{"compound": "monoclinic HfZrS4", "space_group": "C2/m, no. 12", "method": "PBE+D3(BJ)", "lattice parameter along the a axis [Å]": 13.06, "b lattice parameter [Å]": 3.619, "lattice constant c [Å]": 6.266, "crystallographic density Dx [g/cm3]": 5.086, "mean NN distance [Å]": 2.543, "β (conventional cell) [deg]": 118.7}
{"compound": "fcc NiH", "method": "r²SCAN", "theoretical band gap [eV]": 0.0}